{"compound": "zircon-type ZrSiO₄", "system": "P_Si–N_O complex, charge -1, spin 1/2, about C1 symmetry, nucleus: O with 1 Si at 1.61 Å and 2 Zr at 2.19 to 2.22 Å, 2.22 Å from the atom with the most spin", "method": "DD-PBE0 on HSE06 geometries", "remark": "this charge is never the stable one", "isotropic hyperfine interaction with the oxygen-17 nucleus [MHz]": 6.02, "A_dip(¹⁷O) (A∥ = A_iso + 2A_dip) [MHz]": -1.78, "N↑ − N↓ in the atom's Voronoi cell [electrons]": 0.041}
{"compound": "m-HfO₂", "system": "Cuᵢ–Sc_Hf complex, charge +1, spin 1/2, about C1 symmetry, nucleus: Hf with 7 O at 2.04 to 2.27 Å, 3.76 Å from the atom with the most spin", "method": "PBEsol on HSE06 geometries", "N↑ − N↓ in the atom's Voronoi cell [electrons]": 0.004}
{"compound": "tetragonal SrTiO₃", "space_group": "No. 140", "system": "Pt_Ti, charge -1, spin 1/2, about C1 symmetry", "method": "PBEsol on HSE06 geometries", "remark": "some of the distortion may be the host's own", "combined contribution of all oxygen atoms to the net spin magnetisation [electrons]": 0.30, "combined contribution of all platinum atoms to the net spin magnetisation [electrons]": 0.49, "combined contribution of all strontium atoms to the net spin magnetisation [electrons]": 0.00, "combined contribution of all titanium atoms to the net spin magnetisation [electrons]": 0.21}
{"compound": "substitutional Ti on the Al site at the Σ7(321)[1̄11] symmetric tilt grain boundary in CsCl-type NiAl", "system": "3.26 solute atoms per nm²", "method": "r2SCAN meta-GGA", "minimum Ti-Ni distance [Å]": 2.45, "minimum Ti-Al distance [Å]": 2.73, "q_Bader(Ti solute) [e]": 1.41, "grain boundary expansion relative to the clean boundary, measured along the boundary normal [Å]": 0.03}
{"compound": "zinc-blende GaP", "space_group": "F-43m", "system": "Cd on Ga's site next to Mg on Ga's site, charge -1, spin 1/2, about Cs symmetry, nucleus: Ga with 4 P at 2.30 to 2.37 Å, 2.3 Å from the atom with the most spin, mean of 2 alike", "method": "DD-PBE0 on HSE06 geometries", "remark": "the isotropic part lacks core polarization", "Fermi contact term for ⁶⁹Ga [MHz]": -35.8, "dipolar hyperfine coupling T(⁶⁹Ga) (A∥ = A_iso + 2T) [MHz]": -1.06}
{"compound": "a-InGaZnO (In:Ga:Zn = 10:1:1)", "system": "O atom (neighbours In at 2.11 Å (which has 5 O), In at 2.17 Å (5 O), In at 2.17 Å (6 O), In at 2.18 Å (6 O)), defect-free, quenched sample 6, 1 eV broadening, energy scale calibrated to ZnO's measured peak", "method": "r²SCAN with a full core hole", "remark": "such values missed their lab check; a learned potential made the glass", "O K-edge onset energy (σ = 0.25 Mb) [eV]": 531.97, "O K-edge XAS centroid (528–548 eV) [eV]": 538.43, "position of the 1st of 4 absorption peaks at the O K edge [eV]": 533.9, "O K-edge XAS peak position (peak 2 of 4) [eV]": 537.8, "O K-edge photoabsorption peak location (no. 3 of 4) [eV]": 539.9, "O K-edge XANES peak energy (peak 4 of 4) [eV]": 545.4}
{"compound": "an In dangling bond (backed by two P and one O) near the interface of Al2O3 on In-terminated InP(001)", "system": "0.5 Å into the InP from interface 1, the upper cation-terminated (001) face of InP against Al2O3, total charge 0, reaction: In• + HCl → In-Cl + H", "method": "r²SCAN+rVV10", "remark": "one path at one site in one model; the released atom ends up bonded, not free; not checked against measurements", "relative energy of the initial state (zero: separated neutral dangling bond and HCl gas molecule) [eV]": -0.50}
{"compound": "2H-MoSe₂ (P63/mmc) with a substitutional P_Se density of 3.2×10²⁰ cm⁻³ (1% of the Se sublattice)", "system": "bulk layered crystal, periodic array of neutral dopants, at the undoped r2SCAN+rVV10 lattice, no spin-orbit coupling", "method": "LAK on r²SCAN+rVV10 geometries", "remark": "not checked against measurements", "free-hole density normalized to the dopant density (p/N_dop)": 1}
{"compound": "beta-Si₃N₄", "space_group": "No. 176", "system": "Si_N–Hf_Si complex, charge 0, spin 1/2, on the N site with 3 Si at a mean 1.74 Å, about C1 symmetry, nucleus: Si with 4 N at 1.71 to 1.76 Å, 3.49 Å from the atom with the most spin", "method": "HSE06 hybrid DFT", "N↑ − N↓ in the atom's Voronoi cell [electrons]": 0.003, "PAW-sphere s spin population of the atom [electrons]": 0.001, "site-projected net spin of p character (PAW sphere) [electrons]": 0.001, "Nd↑ − Nd↓ in the atom's PAW sphere [electrons]": 0.001}
{"compound": "wurtzite ZnO", "space_group": "P63mc", "system": "Cu on Zn's site next to Sn on Zn's site, charge +2, spin 1/2, about C1 symmetry, nucleus: Sn with 4 O at 1.95 to 1.96 Å, part of the defect, 3.49 Å from the atom with the most spin", "method": "r²SCAN on HSE06 geometries", "remark": "rough, as it's sensitive to the k-mesh; the isotropic part lacks core polarization", "isotropic component of the tin-119 hyperfine tensor [MHz]": 32.4, "¹¹⁹Sn dipolar hyperfine coupling T (A∥ = a_iso + 2T) [MHz]": -0.78}
{"compound": "α-cristobalite SiO2(101) with 4.9 single silanols per nm²", "system": "reaction O-Al(iBu)2* + H → O-Al(iBu)* + isobutane (ligand's removal by a hydrogen atom; following O-H* + Al(iBu)3 → O-Al(iBu)2* + isobutane; the grafted Al is bonded to one O and one OH of the surface), 1.63 nm² cell", "method": "RPBE//r²SCAN+rVV10", "remark": "not checked against measurements; a lower path may exist", "activation energy from the adsorbed state [eV]": 0.52, "energy of the transition state with respect to the infinitely separated reactants [eV]": 0.60, "reverse activation barrier Ea,r with respect to the adsorbed products [eV]": 1.98, "maximum rise in energy from any state to a later one on the full reaction and desorption profile [eV]": 0.60}
{"compound": "monoclinic ZrO2", "space_group": "P21/c", "system": "Cl on O's site next to Ga on Zr's site, charge -1, spin 1/2, on the O site with 3 Zr at a mean 2.09 Å, about C1 symmetry, nucleus: Zr with 7 O at 2.07 to 2.27 Å, 3.18 Å from the atom with the most spin", "method": "HSE06 hybrid DFT", "remark": "hardly checked against measurements for such a metal; this charge is never the stable one; much of the isotropic part may be the PAW potential's error; the isotropic part is numerically unsure by about 3 MHz; the orbital term is left out, and may be large; the isotropic part lacks core polarization", "⁹¹Zr isotropic hyperfine coupling constant [MHz]": 31.0}
{"compound": "Ge", "space_group": "No. 227", "system": "ordered alloy formed by replacing 1 out of every 16 Ge atoms with S, neutral Ge15S cell of symmetry R3m", "method": "r2SCAN meta-GGA", "remark": "good to about 1 Å³", "volume difference from the pure host crystal per sulfur atom [Å3]": 5.8}
{"compound": "tetragonal CuAl₂", "space_group": "No. 140", "system": "random distribution of Co on the Cu sublattice, 2.9 per 100 lattice sites, or 9% of the Cu sites", "method": "DFT (PBEsol)", "typical nearest-neighbour Co–Co separation [Å]": 4.67, "typical separation of Co from its nearest Cu neighbour [Å]": 2.43, "typical separation of Co from its nearest Al neighbour [Å]": 2.46, "typical nearest-neighbour Cu–Cu separation [Å]": 2.39, "typical separation of Cu from its nearest Al neighbour [Å]": 2.54, "typical nearest-neighbour Al–Al separation [Å]": 2.71}
{"compound": "HfZrO4", "space_group": "Pc", "system": "Sc on Hf's site next to Ti on Hf's site, polar orthorhombic phase, Hf and Zr in alternate (001) planes, charge 0, spin 1/2, about C1 symmetry, nucleus: O with 1 Hf at 2.02 Å, 1 Zr at 2.13 Å and 1 Sc at 2.16 Å, 2.71 Å from the atom with the most spin", "method": "HSE06 hybrid DFT", "remark": "a lower, rearranged state exists", "isotropic hyperfine interaction with the oxygen-17 nucleus [MHz]": -6.52, "A_dip(¹⁷O) (A∥ = A_iso + 2A_dip) [MHz]": -6.28, "N↑ − N↓ in the atom's Voronoi cell [electrons]": 0.035, "PAW-sphere s spin population of the atom [electrons]": 0.001, "site-projected net spin of p character (PAW sphere) [electrons]": 0.031}
{"compound": "the aqueous cleavage of the Si-B bond of SiH2(OH)-BH3⁻ (a cluster model of boron-doped silicon) by HF with H3O⁺", "system": "3 further explicit waters, etchant at 1 mol/L, its parts already together, direct path with no adduct", "method": "PBE0-D3(BJ)/SMD//B3LYP-D4", "remark": "this method missed its lab check", "G_rel of the reactant complex (RC) at 25 °C, with the infinitely separated reactants set to zero [kJ mol⁻¹]": 3.4, "G_rel of the first TS (H transfer) at 25 °C, referenced to the free reactants [kJ mol⁻¹]": 57.5, "ΔG (separated reactants → intermediate, bond uncleaved, T = 25 °C) [kJ mol⁻¹]": -10.0, "Gibbs energy of the second transition state relative to the separated reactants (Si-F forms, Si-B breaks and 2 H transfers, 25 °C) [kJ/mol]": 5.6, "Gibbs energy ΔG of the post-reactive complex relative to the reactants at infinite separation (25 °C) [kJ mol⁻¹]": -87.9}